DFT (LDA) gives rock salt ZnO with Ti on 4.17% of the cation sites and compensating vacancies on 4.17% of the cation sites (stress-free, one quasi-random Zn44Ti2O48 cell) (remark: not checked against measurements) a unit-cell edge length a of 4.205 Å.
DFT-PBEsol predicts that GaN in the flat-layer P6_3/mmc-type hexagonal structure (planarity imposed), with Mg on 16.7% and Ta on 8.33% of cation sites (0 GPa, Ga<sub>36</sub>Mg<sub>8</sub>Ta<sub>4</sub>N<sub>48</sub> quasirandom supercell, single configuration) (remark: not checked against measurements) has a unit-cell edge length a of 3.392 Å and a unit-cell parameter c of 4.552 Å.
DFT (LDA) predicts that zinc blende AlN co-doped with 12.5% Be and 12.5% Ge on the cation sites (0 GPa, Al<sub>36</sub>Be<sub>6</sub>Ge<sub>6</sub>N<sub>48</sub> quasirandom supercell, single configuration) (remark: not checked against measurements) has a unit-cell edge length a of 4.304 Å.
DFT-PBEsol predicts that wurtzite ZnO with Y on 4.17% of the cation sites and compensating vacancies on 2.08% of the cation sites (stress-free, one quasi-random Zn45Y2O48 cell) (remark: not checked against measurements) has a unit-cell edge length a of 3.246 Å and a unit-cell parameter c of 5.197 Å.
DFT-PBEsol predicts that zinc blende ZnO co-doped with 16.7% Li and 16.7% In on the cation sites (0 GPa, Zn<sub>32</sub>Li<sub>8</sub>In<sub>8</sub>O<sub>48</sub> quasirandom supercell, single configuration) (remark: not checked against measurements) has a unit-cell edge length a of 4.594 Å.
DFT-PBEsol predicts that (Sr, Zr) co-substituted perovskite BaTiO<sub>3</sub> (4 Sr on Ba sites and 4 Zr on Ti sites per 8 formula units) (one SQS realization, zero-stress geometry, s.g. P1, a ≤ b ≤ c in pseudocubic notation) (remark: not checked against measurements) has a unit-cell edge length a of 4.029 Å, a unit cell parameter b of 4.055 Å, a c-axis length of 4.060 Å, a V/Z of 66.32 Å3, an average inter-octahedral bond angle at the shared anions of 167.2 ° and a largest cell-angle deviation Δθ<sub>max</sub> from 90° of 0.1 °.
DFT-PBEsol predicts that (Hf, C)-codoped rock-salt Al<sub>0.67</sub>Sc<sub>0.33</sub>N with 2.08% of the cations replaced by Hf and 2.08% of the anions by C (0 GPa, Al<sub>31</sub>Sc<sub>16</sub>HfCN<sub>47</sub> quasirandom supercell, single configuration) (remark: not checked against measurements) has a unit-cell edge length a of 4.228 Å.
r2SCAN+rVV10 gives layered hexagonal (held flat) GaN with Li on 12.5% of the cation sites and Ti on 25% of the cation sites (stress-free, one quasi-random Ga30Ti12Li6N48 cell) (remark: not checked against measurements) a unit-cell edge length a of 3.367 Å and a unit-cell parameter c of 4.482 Å.
DFT (LDA) gives zinc blende GaN co-doped with 37.5% Zn and 12.5% Mo on the cation sites (0 GPa, Ga<sub>24</sub>Zn<sub>18</sub>Mo<sub>6</sub>N<sub>48</sub> quasirandom supercell, single configuration) (remark: not checked against measurements) a unit-cell edge length a of 4.514 Å.
DFT (LDA) predicts that the 8-formula-unit SrTiO<sub>3</sub> perovskite supercell with 4 Ba substituted for Sr (one quasi-random cell, (111) film at -2% biaxial strain, space group C2/c, pseudocubic axes a ≤ b ≤ c) (remark: not checked against measurements; for one orientation of the dopants; its symmetry isn't settled) has a unit-cell edge length a of 3.865 Å, a unit cell parameter b of 3.865 Å, a c-axis length of 3.866 Å, a V/Z of 57.70 Å3, an average inter-octahedral bond angle at the shared anions of 178.5 ° and a largest cell-angle deviation Δθ<sub>max</sub> from 90° of 1.2 °.
r2SCAN+rVV10 gives ZnO in the flat-layer P6_3/mmc-type hexagonal structure (planarity imposed), with Na on 16.7% and Y on 16.7% of cation sites (0 GPa, Zn<sub>32</sub>Na<sub>8</sub>Y<sub>8</sub>O<sub>48</sub> quasirandom supercell, single configuration) (remark: not checked against measurements) a unit-cell edge length a of 3.545 Å and a unit-cell parameter c of 4.537 Å.
DFT-PBEsol gives AlN in the flat-layer P6_3/mmc-type hexagonal structure (planarity imposed), with Li on 4.17% and P on 4.17% of cation sites (0 GPa, Al<sub>44</sub>Li<sub>2</sub>P<sub>2</sub>N<sub>48</sub> quasirandom supercell, single configuration) (remark: not checked against measurements) a unit-cell edge length a of 3.295 Å and a unit-cell parameter c of 4.135 Å.
DFT-PBEsol gives rock-salt MgO with 2 Li for Mg and 2 F for O in 16 formula units (lowest arrangement found, stress-free, space group Fmmm, pseudocubic axes a ≤ b ≤ c) (remark: not checked against measurements) a unit-cell edge length a of 4.204 Å, a unit cell parameter b of 4.208 Å, a c-axis length of 4.208 Å and a V/Z of 18.61 Å3.
DFT (LDA) gives zinc blende AlN co-doped with 12.5% Sr and 12.5% Sn on the cation sites (0 GPa, Al<sub>36</sub>Sr<sub>6</sub>Sn<sub>6</sub>N<sub>48</sub> quasirandom supercell, single configuration) (remark: not checked against measurements) a unit-cell edge length a of 4.543 Å.
DFT-r2SCAN gives ZnSe (space group F-43m) a lattice parameter along the a axis of 5.668 Å. In experiments on ZnSe (F-43m), a = 5.668 Å (sphalerite, 298 K).
DFT (LDA) predicts that zinc blende AlN with Li on 4.17% of the cation sites and Hf on 8.33% of the cation sites (stress-free, one quasi-random Al42Hf4Li2N48 cell) (remark: not checked against measurements) has a unit-cell edge length a of 4.396 Å.
r2SCAN+rVV10 gives Ruddlesden-Popper Sr4Ti3O10 with 2 La for Sr and 2 Na for Sr in 2 formula units (lowest arrangement found, stress-free, space group Pc, the ideal Ruddlesden-Popper cell's axes a ≤ b) (remark: not checked against measurements; the Ruddlesden-Popper cell can't hold tilts that may lower it; its symmetry isn't settled) a unit-cell edge length a of 3.856 Å, a unit cell parameter b of 3.856 Å, a c-axis length of 28.210 Å, a V/Z of 209.77 Å3, an average inter-octahedral bond angle at the shared anions of 165.8 ° and a largest cell-angle deviation Δθ<sub>max</sub> from 90° of 0.1 °.
DFT-PBEsol gives layered hexagonal (held flat) AlN with Hf on 6.25% of the cation sites and compensating vacancies on 2.08% of the cation sites (clamped to the wurtzite phase's (0001) plane at -3% biaxial strain, one quasi-random Al44Hf3N48 cell) (remark: not checked against measurements) a unit-cell edge length a of 3.053 Å and a unit-cell parameter c of 4.682 Å.
DFT-PBEsol gives Na+B co-substituted rocksalt ZnO (cation-site fractions: 4.17% Na, 4.17% B) (0 GPa, Zn<sub>44</sub>Na<sub>2</sub>B<sub>2</sub>O<sub>48</sub> quasirandom supercell, single configuration) (remark: not checked against measurements) a unit-cell edge length a of 4.283 Å.
DFT-PBEsol predicts that polar Pca2₁ Hf<sub>0.25</sub>Zr<sub>0.75</sub>O<sub>2</sub> containing Ca on 6.25% of cation sites together with compensating O-site vacancies on 3.12% of O sites (0 GPa, Zr<sub>23</sub>Hf<sub>7</sub>Ca<sub>2</sub>O<sub>62</sub> quasirandom supercell, single configuration) (remark: not checked against measurements) has a unit-cell edge length a of 5.257 Å, a b-axis lattice parameter of 5.047 Å and a unit-cell parameter c of 5.105 Å.
DFT (LDA) gives layered hexagonal phase of GaN with a lutetium cation fraction of 33.3%, constrained to stay flat (epitaxially strained to the (0001) plane of the wurtzite phase at +3% biaxial strain, single Ga<sub>32</sub>Lu<sub>16</sub>N<sub>48</sub> SQS) (remark: not checked against measurements) a unit-cell edge length a of 3.427 Å and a unit-cell parameter c of 4.709 Å.
DFT-PBEsol predicts that sodium- and aluminum-codoped wurtzite ZnO, with 25% and 25% of cation sites occupied, respectively (0 GPa, Zn<sub>24</sub>Na<sub>12</sub>Al<sub>12</sub>O<sub>48</sub> quasirandom supercell, single configuration) (remark: not checked against measurements) has a unit-cell edge length a of 3.280 Å and a unit-cell parameter c of 5.184 Å.
r2SCAN+rVV10 gives perovskite-type KTaO<sub>3</sub> ((110) film at -2% biaxial strain, space group Cmmm, pseudocubic axes a ≤ b) (remark: not checked against measurements) a unit-cell edge length a of 3.970 Å, a unit cell parameter b of 3.970 Å, a c-axis length of 3.902 Å, a V/Z of 61.46 Å3, an average inter-octahedral bond angle at the shared anions of 180.0 ° and a largest cell-angle deviation Δθ<sub>max</sub> from 90° of 1.9 °.
r2SCAN+rVV10 predicts that (Zn, O)-codoped rock-salt Al<sub>0.67</sub>Sc<sub>0.33</sub>N with 8.33% of the cations replaced by Zn and 8.33% of the anions by O (0 GPa, Al<sub>28</sub>Sc<sub>16</sub>Zn<sub>4</sub>N<sub>44</sub>O<sub>4</sub> quasirandom supercell, single configuration) (remark: not checked against measurements) has a unit-cell edge length a of 4.235 Å.
DFT-r2SCAN predicts that Na+Ga co-substituted rocksalt ZnO (cation-site fractions: 16.7% Na, 16.7% Ga) (0 GPa, Zn<sub>32</sub>Na<sub>8</sub>Ga<sub>8</sub>O<sub>48</sub> quasirandom supercell, single configuration) (remark: not checked against measurements) has a unit-cell edge length a of 4.288 Å.
DFT-r2SCAN gives GaN in the flat-layer P6_3/mmc-type hexagonal structure (planarity imposed), with Mg on 8.33% and Ge on 8.33% of cation sites (0 GPa, Ga<sub>40</sub>Mg<sub>4</sub>Ge<sub>4</sub>N<sub>48</sub> quasirandom supercell, single configuration) (remark: not checked against measurements) a unit-cell edge length a of 3.322 Å and a unit-cell parameter c of 4.670 Å.
r2SCAN+rVV10 predicts that a (100) superlattice of anatase TiO2 and HfO2 (2 and 2 cation planes in turn, stress-free, space group Pmna, the ideal anatase cell's axes) (remark: not checked against measurements; functionals give different space groups) has a unit-cell edge length a of 3.852 Å, a unit cell parameter b of 3.922 Å, a c-axis length of 10.081 Å and a V/Z of 38.07 Å3.
DFT (LDA) gives layered hexagonal (held flat) ZnS with Mg on 4.17% of the cation sites (stress-free, one quasi-random Zn46Mg2S48 cell) (remark: not checked against measurements) a unit-cell edge length a of 3.917 Å and a unit-cell parameter c of 5.599 Å.
RPBE predicts that V (space group Im-3m) has a lattice parameter along the a axis of 3.020 Å. Experimentally, it has a = 3.03 Å (bcc).
DFT-PBEsol predicts that perovskite NaTaO3 ((111) film at 0% biaxial strain, space group Pnma, pseudocubic axes a ≤ b ≤ c) (remark: not checked against measurements; functionals give different space groups) has a unit-cell edge length a of 3.882 Å, a unit cell parameter b of 3.882 Å, a c-axis length of 3.899 Å, a V/Z of 58.76 Å3, an average inter-octahedral bond angle at the shared anions of 157.9 ° and a largest cell-angle deviation Δθ<sub>max</sub> from 90° of 0.2 °.
DFT-PBEsol predicts that rock salt Al0.75Sc0.25N with Mg on 4.17% of the cation sites and Si on 4.17% of the cation sites (stress-free, one quasi-random Al32Sc12Si2Mg2N48 cell) (remark: not checked against measurements) has a unit-cell edge length a of 4.174 Å.
DFT-r2SCAN predicts that zinc blende AlN with Be on 4.17% of the cation sites and Ti on 4.17% of the cation sites (stress-free, one quasi-random Al44Be2Ti2N48 cell) (remark: not checked against measurements) has a unit-cell edge length a of 4.367 Å.